| Formula | Case | Functional | Remark | net Rh GPC at 100 °C [atoms/nm²] | net Rh GPC at 200 °C [atoms/nm²] | net Rh GPC at 300 °C [atoms/nm²] | net Rh GPC at 400 °C [atoms/nm²] |
|---|---|---|---|---|---|---|---|
| AB-type thermal ALD of Rh on Rh(211) (A = Rh(C2H4)2Cp, B = CH3OH) | doses: 10 Pa for 2 s then 100 Pa for 10 s, with 5 s purges | a mean-field microkinetic model on r2SCAN+rVV10//rev-vdW-DF2 (worse than guessing on published processes) | this model missed its lab check; every site acts as a step edge in the model; the precursor already loosens a ligand as it lands; the model has no sink for the precursor's carbon, so any that stays limits growth; the slab's lower magnetic state isn't used; no growth of Rh, with solid C favoured; that may be false, as this functional puts deposition too far uphill | 0.00 | 0.00 | 0.00 | 0.00 |